First-principles data

Task: estimate the r2SCAN meta-GGA result for AuNiPt$_4$ (110) in No. 123 (7.8-Å-thick slab).
Answer: mean nearest-neighbor separation 2.658 Å, geometric slab thickness excluding atomic radii 6.217 Å and shortest interatomic distance 2.536 Å

Task: estimate the HSE06 hybrid DFT result for Ti-site Zr (site 3 of 3) in Ti$_5$MgN$_6$ in No. 12 (1-in-15 replacement).
Answer: DOS within ~0.4 eV of E$_F$ 0.240 states/eV per atom

Q: What does PET-OMat-S (machine-learned potential) give for the (10-10) surface of Rb2AgCoCl6 in P-3m1 (11.8 Å film)?
A: The γ$_{surf}$ is 0.08 J m-2.

Task: estimate the BEEF-vdW result for a neutral He interstitial in Ti2Pd3Ag in P4/mmm (24-atom cell, from the pure elements) (remark: doubtful: it includes the strain energy of another functional's geometry).
Answer: ΔE$_f$ 3.85 eV

Task: estimate the PBE0-1/3 result for ordered CrGaSe$_{1.5}$S$_{1.5}$ in No. 8.
Answer: computed band gap 2.66 eV

Q: What does r2SCAN+rVV10 give for MnAsSe$_4$ in No. 12 (remark: doubtful: it includes the strain energy of another functional's geometry)?
A: The ΔH$_f$ is -0.34 eV atom⁻¹.

Q: What does HSE06 hybrid DFT give for RhMo$_2$Ti$_2$ (110) in No. 139 (8.8-Å-thick slab)?
A: The DOS within ~0.2 eV of E$_F$ is 0.454 states/eV per atom.

Q: What does HSE06 hybrid DFT give for Ag2InBSe4 in I-4?
A: The computed largest eigenvalue gap in the neighborhood of the Fermi level is 1.520 eV and the computed E$_{LUMO}$ − E$_{HOMO}$ is 1.520 eV.

Task: estimate the WC result for a neutral vacancy on the Si sublattice in Rh$_5$NbSi in No. 123 (relative to the pure elements, supercell of 28 atoms) (remark: doubtful: it includes the strain energy of another functional's geometry).
Answer: ΔE$_f$ 4.66 eV

Q: What does HSE06 hybrid DFT give for HgSnS$_2$ (100) in No. 2 (7.5-Å-thick slab) (remark: doubtful)?
A: The WF is 4.98 eV.

Task: estimate the r2SCAN0 result for a neutral vacancy on the vanadium sublattice in VTi$_2$O$_6$ in No. 136 (36-atom host supercell) (remark: doubtful).
Answer: net spin magnetization integrated over the cell 1 Bohr magnetons

Q: What does DFT-LDA give for a neutral vacancy on the Al sublattice in AlZn$_7$ in No. 225 (32-atom host supercell) (remark: doubtful)?
A: The DOS within ~0.4 eV of E$_F$ is 0.334 states/eV per atom.

Q: What does AM05 give for a neutral vacancy on the Ge sublattice (site 2 of 2) in Zr$_2$Ge in No. 157 (27-atom host supercell)?
A: The DOS within ~0.4 eV of E$_F$ is 0.829 states/eV per atom.

Q: What does r2SCAN meta-GGA give for Au substituting for Hf in Hf2Ge in I4/mcm (1 in 16)?
A: The substitution energy E$_{sub}$ is 2.14 eV.

Task: estimate the HSEsol result for N-site C in AgH$_3$NBr in No. 11 (1-in-12 replacement).
Answer: computed E$_{LUMO}$ − E$_{HOMO}$ 1.780 eV, net spin magnetization integrated over the cell 1 Bohr magnetons and largest local spin magnetic moment μ$_{spin}$ 0.301 Bohr magnetons

Task: estimate the HSE03 result for Ni$_5$PdFe$_4$ (110) in No. 47 (4.1-Å-thick slab).
Answer: net magnetization 1.73 μ_B/atom

Task: estimate the rev-vdW-DF2 result for a neutral Pd-on-Pt antisite (site 4 of 4) in Pd$_2$Pt$_9$Sb in No. 123 (24-atom host supercell).
Answer: DOS within ~0.4 eV of E$_F$ 1.203 states/eV per atom

Q: What does r2SCAN meta-GGA give for ZrMg$_2$O$_4$ (010) in No. 12 (8.3-Å-thick slab)?
A: The VBM depth below vacuum is 4.55 eV.

Q: What does r2SCAN meta-GGA give for neutral F at an interstitial site in RaB$_2$PbO$_6$ in No. 148 (30-atom host supercell)?
A: The computed largest eigenvalue gap in the neighborhood of the Fermi level is 2.636 eV and the computed E$_{LUMO}$ − E$_{HOMO}$ is 0.000 eV.

Q: What does r2SCAN+rVV10 give for a neutral vacancy on the As sublattice in FeMnBaAs$_2$ in No. 119 (25-atom host supercell)?
A: The DOS within ~0.4 eV of E$_F$ is 0.577 states/eV per atom, the near-E$_F$ spin polarization is -15.48 %, the net spin magnetization integrated over the cell is 36.9 Bohr magnetons and the largest local spin magnetic moment μ$_{spin}$ is 4.132 Bohr magnetons.

Task: estimate the N12 result for the (001) surface of Ni8Sn2Sb in Immm (16.4 Å film).
Answer: WF 4.19 eV

Q: What does r2SCAN+rVV10 give for Pt-site Ni (next to 1 Mn and 11 Pt) in Pt$_8$Mn in No. 139 (1-in-24 replacement)?
A: The DOS within ~0.4 eV of E$_F$ is 1.004 states/eV per atom, the near-E$_F$ spin polarization is 9.56 % and the largest local spin magnetic moment μ$_{spin}$ is 4.102 Bohr magnetons.

Q: What does HSEsol give for a two-dimensional structure of BiScSb$_2$Se$_6$ (remark: doubtful)?
A: The VBM depth below vacuum is 5.78 eV.

Task: estimate the DFT (PBEsol) result for ordered HgSe$_{0.125}$Te$_{0.875}$ in No. 25.
Answer: computed E$_{LUMO}$ − E$_{HOMO}$ 0.000 eV

Task: estimate the HSE06 hybrid DFT result for NbZr$_4$N$_4$ (100) in No. 87 (3.5-Å-thick slab) (remark: doubtful: it includes the strain energy of another functional's geometry).
Answer: γ$_{surf}$ 2.25 J m-2

Task: estimate the HSE06 hybrid DFT result for RhLiRbF$_6$ (11$\bar{2}$0) in No. 149 (7.9-Å-thick slab).
Answer: largest local spin magnetic moment μ$_{spin}$ 0.580 Bohr magnetons

Q: What does BEEF-vdW give for Sb-site As in Sc$_4$SbTe$_3$ in No. 65 (1-in-4 replacement) (remark: doubtful: it includes the strain energy of another functional's geometry)?
A: The substitution energy E$_{sub}$ is -1.13 eV.

Task: estimate the r2SCAN meta-GGA result for Al$_2$La$_8$Ge in No. 12.
Answer: shortest interatomic distance 3.060 Å

Q: What does WC give for In$_2$SrP$_2$ in No. 166 (remark: doubtful: it includes the strain energy of another functional's geometry)?
A: The ΔH$_f$ is -0.64 eV atom⁻¹.

Task: estimate the r2SCAN meta-GGA result for a neutral vacancy on the Zn sublattice (site 3 of 7) in ordered Mg$_{0.125}$Zn$_{0.875}$O in No. 8 (32-atom host supercell).
Answer: average outward displacement of the defect's nearest neighbors 0.167 Å and maximum host-atom displacement 0.203 Å

Task: estimate the r2SCAN meta-GGA result for O-site N in Ca$_4$AsBiO in No. 107 (1-in-5 replacement).
Answer: length of lattice vector a 4.628 Å, c-axis length 16.30 Å, average distance from the impurity site to the 5 nearest atoms 2.355 Å and change in average atomic volume 0.338 %

Task: estimate the mBEEF result for ordered Ti$_3$Mo$_{0.5}$W$_{0.5}$Fe$_2$ in No. 139 (remark: doubtful: it includes the strain energy of another functional's geometry).
Answer: ΔH$_f$ -0.23 eV atom⁻¹